DFT results

At the rev-vdW-DF2 level, the reaction Ru(acac)2(CO)2* → Ru(acac)(CO)2* + acac* on Ru(0001) (acac: acetylacetonate) (remark: this method puts whole depositions too far uphill) shows a reaction energy for separately adsorbed reactants and products of -1.73 eV.
According to RPBE//rev-vdW-DF2, the reaction SiHOC(CH3)(CHC(CH3)(O))* → acac* + SiH* on Mo(110) (acac: acetylacetonate) (remark: not checked against measurements) has a reaction energy for separately adsorbed reactants and products of -0.94 eV.